First-principles data

Q: What does DD-r2SCAN + one-dimensional multiphonon theory with HSE06 coupling give for a vacancy of O in HfO2 (Pca21) (on the O site with 4 Hf neighbours at a mean 2.18 Å, net spin 0 μB at charge 0 and 1 μB at charge -1) (remark: from an extrapolated curve; such values missed their lab check badly, and real capture can be far faster)?
A: The electron trapping cross-section at 300 K, direct multiphonon mechanism, trap charge 0 before capture is 4.6e-15 cm².

Task: estimate the DD-r2SCAN + one-dimensional multiphonon theory with HSE06 coupling result for Sn on the Ga site adjacent to an O vacancy defect in ZnGaInO4 (P2/m) (ordered-cation model, O site with local environment Ga×2, Zn×2, mean 1.99 Å, N↑ − N↓ equivalent to 1 μB at q = +2 and 0 μB at q = +1) (remark: one charge is never the lowest (negative U); the pair isn't bound at some charges; other routes probably dominate; such values missed their lab check badly, and real capture can be far faster).
Answer: electron trapping cross-section at 300 K, direct multiphonon mechanism, trap charge +2 before capture 2.4e-17 cm² and hole capture cross section by direct multiphonon emission at 300 K for the defect in charge state +1 6.4e-21 cm²

Q: What does HISS + one-dimensional multiphonon theory with HSE06 coupling give for interstitial C in monoclinic Ga2O3 (total spin moment of 1 μB in the +3 charge state and 0 μB in the +2 charge state, with a metastable structure in the +2 charge state) (remark: one charge is never the lowest (negative U); a lower electronic state was found; one vibration describes it poorly; near or past the s-wave limit, so it only shows fast capture; such values missed their lab check badly, and real capture can be far faster)?
A: The electron trapping cross-section at 300 K, direct multiphonon mechanism, trap charge +3 before capture is 1.1e-11 cm².

Q: What does DD-r2SCAN + one-dimensional multiphonon theory with HSE06 coupling give for interstitial O in α-quartz SiO2 (P3221) (net spin 1 μB at charge +1 and 0 μB at charge 0, in a metastable form at charge +1) (remark: such values missed their lab check badly, and real capture can be far faster)?
A: The hole capture cross section by direct multiphonon emission at 300 K for the defect in charge state 0 is 8.4e-17 cm².

Q: What does r2SCAN + one-dimensional multiphonon theory with HSE06 coupling give for C on the Si site adjacent to interstitial H in β-Si3N4 (total spin moment of 1 μB in the -2 charge state and 0 μB in the -3 charge state, with a metastable structure in the -3 charge state) (remark: it has rearranged away from the named sites; one charge is never the lowest (negative U); the carrier changes its orbital on the way; the repulsion is overstated; such values missed their lab check badly, and real capture can be far faster)?
A: The electron trapping cross-section at 300 K, direct multiphonon mechanism, trap charge -2 before capture is 2.6e-20 cm².

Q: What does HISS + one-dimensional multiphonon theory with HSE06 coupling give for Cd on the Si site in 4H-SiC (P63mc) (at the h site of Si, total magnetic moment 3 μ_B for q = +1 and 2 μ_B for q = 0) (remark: other routes probably dominate; depends on where the coupling is taken; such values missed their lab check badly, and real capture can be far faster)?
A: The hole capture cross section by direct multiphonon emission at 300 K for the defect in charge state 0 is 1.9e-18 cm².

Task: estimate the HSE06 + one-dimensional multiphonon theory result for a substitutional Sb atom adjacent to interstitial N in Si (spin-polarized, total moment 1 μB at charge state +1 and 0 μB at charge state 0) (remark: such values missed their lab check badly, and real capture can be far faster).
Answer: hole capture cross section by direct multiphonon emission at 300 K for the defect in charge state 0 1.6e-15 cm², hole capture cross section by direct multiphonon emission at 150 K for the defect in charge state 0 2.9e-15 cm², hole capture cross section by direct multiphonon emission at 450 K for the defect in charge state 0 1.1e-15 cm², direct multiphonon hole capture coefficient at 300 K for the defect in charge state 0 2.4e-08 cm³/s and activation energy of the hole capture cross section near 300 K for charge state 0 -0.02 eV

Q: What does HISS + one-dimensional multiphonon theory with HSE06 coupling give for Mo on the Zr site in baddeleyite (ZrO2) (spin-polarized, total moment 1 μB at charge state +1 and 2 μB at charge state 0) (remark: other routes probably dominate; such values missed their lab check badly, and real capture can be far faster)?
A: The electron trapping cross-section at 300 K, direct multiphonon mechanism, trap charge +1 before capture is 5.2e-22 cm².

Q: What does r2SCAN + one-dimensional multiphonon theory with HSE06 coupling give for Ir on the Ga site in GaN (spin-polarized, total moment 2 μB at charge state 0 and 3 μB at charge state -1) (remark: such values missed their lab check badly, and real capture can be far faster)?
A: The electron trapping cross-section at 300 K, direct multiphonon mechanism, trap charge 0 before capture is 5.2e-16 cm².